DFT results

PBEsol run on TiO₂ in the rutile structure, stress-free, space group I212121, the ideal rutile cell's axes a ≤ b (remark: the same calculation in r2SCAN+rVV10 missed its lab check; its symmetry isn't settled; undoped rutile TiO2 comes out much too soft) finished: soft-mode frequency (E ∥ a) = 105 cm^-1, frequency of the soft mode polarized along b = 105 cm^-1, soft-mode frequency (E ∥ c) = 75 cm^-1, fraction of the a-axis ionic permittivity due to the soft mode = 0.49, Δε_soft/ε_ion along b = 0.49, relative weight of the soft mode in the phonon part of the permittivity (E ∥ c) = 1
LDA run on Ruddlesden-Popper-type Sr₂HfO₄, stress-free, space group P42/ncm, the ideal Ruddlesden-Popper cell's axes a ≤ b (remark: the same calculation in r2SCAN+rVV10 missed its lab check) finished: soft-mode frequency (E ∥ a) = 167 cm^-1, frequency of the soft mode polarized along b = 167 cm^-1, soft-mode frequency (E ∥ c) = 163 cm^-1, fraction of the a-axis ionic permittivity due to the soft mode = 0.15, Δε_soft/ε_ion along b = 0.15, relative weight of the soft mode in the phonon part of the permittivity (E ∥ c) = 0.21
PBEsol run on rutile TiO2 with 4 Al for Ti and 2 O vacancies in 12 formula units, one quasi-random cell, stress-free, space group Pm, the ideal rutile cell's axes a ≤ b (remark: the same calculation in r2SCAN+rVV10 missed its lab check; undoped rutile TiO2 comes out much too soft) finished: soft-mode frequency (E ∥ a) = 53 cm^-1, frequency of the soft mode polarized along b = 53 cm^-1, soft-mode frequency (E ∥ c) = 184 cm^-1, fraction of the a-axis ionic permittivity due to the soft mode = 0.25, Δε_soft/ε_ion along b = 0.25, relative weight of the soft mode in the phonon part of the permittivity (E ∥ c) = 0.13
LDA run on SrTiO₃ crystallized in a perovskite lattice, (111) film clamped to the lattice of SrRuO3, space group C2/c, pseudocubic axes a ≤ b ≤ c (remark: the same calculation in r2SCAN+rVV10 missed its lab check; functionals disagree on whether it's polar; its symmetry isn't settled; r2SCAN+rVV10 missed a lab check of how strain shifts anatase's soft mode; omits the quantum motion that keeps real SrTiO3 non-polar) finished: soft-mode frequency (E ∥ a) = 17 cm^-1, frequency of the soft mode polarized along b = 17 cm^-1, soft-mode frequency (E ∥ c) = 17 cm^-1, fraction of the a-axis ionic permittivity due to the soft mode = 0.78, Δε_soft/ε_ion along b = 0.88, relative weight of the soft mode in the phonon part of the permittivity (E ∥ c) = 0.88